Simulation summary

According to LDA, Fe2Co3(0001) [R-3m] (film 4.0 angstroms in thickness) has an electron work function of 4.7 eV.